First-principles data

| compound | theory | remark | segregation energy from the same defect in bulk WSi2 (negative if bound) [eV] |
|---|---|---|---|
| diffusion of the pair of substitutional C and a vacancy on Si sites along the (112)[1-10] symmetric tilt grain boundary in C11b WSi2 | DFT (PBEsol) | not checked against measurements | -3.69 |